| formula | symmetry | system | theory | remark | result | measured |
|---|---|---|---|---|---|---|
| monoclinic Se1 Sn4 Te3 | Pm, no. 6 | temperature: 900, bands: hse06, carriers: electrons, doping: 19 | perturbation theory (r2SCAN) | - | electronic permittivity, as AMSET was given it 19.2 | - |
| tetragonal C2 Li1 Si1 | I-4m2, no. 119 | - | HSE06 hybrid DFT | - | calculated least direct gap 2.89 eV | - |
| tetragonal Al2S3 | - | temperature: 300 | HSE06 hybrid DFT | - | lattice thermal conductivity in its best direction at 300 K by the Boltzmann equation in HSE06 6.23 W/(m K); mean lattice thermal conductivity with one isotope of each element at 300 K by the Boltzmann equation in HSE06 6.20 W/(m K); share of the heat-carrying phonons' scattering that is by four-phonon collisions at 300 K by the Boltzmann equation in HSE06 3.7 %; free path beyond which half of the heat is carried at 300 K by the Boltzmann equation in HSE06 70.6 nm; lattice thermal conductivity along a at 300 K by the Boltzmann equation in HSE06 6.23 W/(m K); lattice thermal conductivity along b at 300 K by the Boltzmann equation in HSE06 6.23 W/(m K) | - |
| rhombohedral Al1 Be4 Sb1 Te4 | R3m, no. 160 | temperature: 300 | r2SCAN+rVV10 | - | lattice thermal conductivity along c at 300 K by the Boltzmann equation in r2SCAN 25.21 W/(m K); rise in the lattice thermal conductivity in r2SCAN with dispersion forces at 300 K with one isotope of each element 26.4 % | - |
| monoclinic I8 Li7 | C2/m, no. 12 | - | G0W0 with spin-orbit coupling | - | calculated band gap 3.40 eV | - |
| 2H-CuFeO2 | P63/mmc | - | r2SCAN+U | - | density 5.48 g/cm³; energy above competing phases 7 meV/atom | CuFeO2 (delafossite, R-3m): density 5.41 g/cm³ |
| tetragonal K2 Mn1 O7 V2 | P4_2/mnm, no. 136 | - | r2SCAN+rVV10 | - | largest atomic moment 3.88 μB; magnetisation 0.00 T; lead of parallel spins over the best other order -3 meV per magnetic atom | - |
| LaRh3O6 | C2/m | - | r2SCAN meta-GGA | - | volume 13.4 Å³/atom | - |
| SrBeAsH | P3m1 | temperature: 300, grain: 50 | Boltzmann equation in PET-MAD, on a structure that the potential relaxed and DFT didn't | - | mean lattice thermal conductivity at 300 K by the Boltzmann equation in a learned potential 16.23 W/(m K); lattice thermal conductivity in its best direction at 300 K by the Boltzmann equation in a learned potential 18.66 W/(m K); lattice thermal conductivity in its worst direction at 300 K by the Boltzmann equation in a learned potential 11.36 W/(m K); ratio of the best direction's lattice thermal conductivity to the worst's at 300 K by the Boltzmann equation in a learned potential 1.64; mean lattice thermal conductivity with one isotope of each element at 300 K by the Boltzmann equation in a learned potential 16.59 W/(m K); mean width of the phonons, as a share of their frequency, at 300 K by the Boltzmann equation in a learned potential 0.38 % | - |
| tetragonal Au1 Bi8 Hf4 Pb2 Rh9 Zr6 | P-4, no. 81 | - | r2SCAN meta-GGA | - | volume 22.0 Å³/atom | - |
| La4Al3 | P6/mmm | wavelength: 350, thickness: 10 | DFT (PBEsol) | - | least plasma energy over polarisations 3.09 eV; ratio of the second-greatest to the greatest of the three principal plasma energies 1; reflectance at 350 nm 63 %; plasmonic quality −ε1/ε2 at 350 nm 0.93; lightness L* 88; redness a* -1 | - |
| CdBe2Te3 | Cc | - | r2SCAN+rVV10 | - | bulk modulus 54 GPa | - |
| ZrCoAs | F-43m | - | r2SCAN meta-GGA | - | density 7.65 g/cm³; energy above competing phases -3 meV/atom; cohesive energy 5.32 eV/atom | - |
| monoclinic Tc1 Zr8 | C2/m, no. 12 | (100) surface plane | r2SCAN meta-GGA | - | surface energy 1.70 J/m2 | - |
| PbBiCuTeSe2 | Pnma | - | HSE06 hybrid DFT | - | calculated least direct gap 0.83 eV; calculated band gap with spin-orbit coupling 0.43 eV; density 7.77 g/cm³; energy above competing phases 46 meV/atom | - |
| monoclinic Cu1 Hf1 S3 Tl1 | P2_1/m, no. 11 | (100) surface plane | r2SCAN meta-GGA | - | ionization potential 4.06 eV | - |
| triclinic Ge2 Te3 | P1, no. 1 | - | perturbation theory (r2SCAN) | - | electronic permittivity, as AMSET was given it 8.5 | - |
| trigonal In1 Sb2 Se4 Te2 Tl3 | P-3m1, no. 164 | - | r2SCAN meta-GGA | - | static dielectric constant 107.4 | - |
| rhombohedral Sb2 Sn1 Te1 | R3m, no. 160 | - | r2SCAN+rVV10 | - | calculated band gap 0.00 eV | - |
| tetragonal Fe1 Ga2 N3 | I-4m2, no. 119 | - | HSE06 hybrid DFT | - | calculated band gap 3.24 eV | - |
| tetragonal Cl4 H2 S1 Zn4 | I4_1/amd, no. 141 | - | HSE06 hybrid DFT | - | lattice thermal conductivity in its best direction at 300 K by the Boltzmann equation in HSE06 1.38 W/(m K) | - |
| tetragonal Al2 Au3 Cu1 Ga2 Te8 | P-4, no. 81 | temperature: 600, bands: hse06, carriers: holes, doping: 19 | strained cells' stresses (r2SCAN+rVV10) | - | longitudinal modulus, as AMSET was given it 87 GPa | - |
| orthorhombic B1 Hf1 | Cmcm, no. 63 | spin-orbit: if heavy | the Boltzmann equation for a metal (on r2SCAN's electron-phonon coupling, with PBEsol's spin-orbit correction) | - | phonon-limited resistivity at 300 K 17.20 μΩ cm; phonon-limited resistivity at 300 K along the best direction in r2SCAN, with any correction for spin-orbit coupling 10.18 μΩ cm; ratio of the highest to the lowest resistivity by direction in r2SCAN, with any correction for spin-orbit coupling 2.97; mean free path of electrons at 300 K in r2SCAN, with any correction for spin-orbit coupling 7.0 nm; Drude lifetime of the electrons at 300 K in r2SCAN, with any correction for spin-orbit coupling 10.9 fs; resistivity at 300 K of a square wire 8 nm wide in r2SCAN, with any correction for spin-orbit coupling 15.0 μΩ cm | - |
| rhombohedral LaCu2CmO4 | R-3m, no. 166 | temperature: 300, grain: 50 | HSE06 hybrid DFT | - | share of the heat-carrying phonons' scattering that is by four-phonon collisions at 300 K by the Boltzmann equation in HSE06 18.0 %; free path beyond which half of the heat is carried at 300 K by the Boltzmann equation in HSE06 127.1 nm; share of the lattice thermal conductivity in HSE06 at 300 K that is left in grains of 50 nm 37 % | - |
| rhombohedral B1 N1 Sc3 | R-3m, no. 166 | - | DFT (PBEsol) | - | formation energy -1.09 eV/atom | - |
| orthorhombic Ag6 Y1 Zn6 | Immm, no. 71 | - | phonons alone in r2SCAN, at 300 K | - | mean free path of electrons at 300 K in r2SCAN, with any correction for spin-orbit coupling 8.5 nm; phonon-limited resistivity at 300 K in r2SCAN, with any correction for spin-orbit coupling 18.77 μΩ cm | - |
| trigonal Al2 Bi1 Sb2 | P3m1, no. 156 | gap: HSE06, wavelength: 405, period: 100, width: 30, height: 150 | Meep, on r2SCAN | - | wire-grid extinction ratio at 405 nm 28.1 dB; wire-grid transmittance at 405 nm 69 % | - |
| cubic Hf3 Pt4 Ti1 | Im-3m, no. 229 | (211) surface plane | r2SCAN meta-GGA | perhaps lowered by a distortion | surface energy 1.54 J/m2 | - |
| cubic As1 Nb6 Sn1 | F4_132, no. 210 | - | anisotropic Eliashberg theory in r2SCAN | - | superconducting temperature by anisotropic Eliashberg theory in r2SCAN 11.7 K | - |
| monoclinic Se1 Sn2 Te1 | P2_1/c, no. 14 | - | r2SCAN+rVV10 | - | magnetic moment 0.00 μB/atom | - |
| tetragonal Mo1 Nb6 Pb1 Zr2 | P4/mmm, no. 123 | - | isotropic Eliashberg theory in r2SCAN | - | superconducting temperature by isotropic Eliashberg theory 8.3 K | - |
| rhombohedral Al4 B9 | R-3m, no. 166 | - | r2SCAN meta-GGA | - | bulk modulus 195 GPa | - |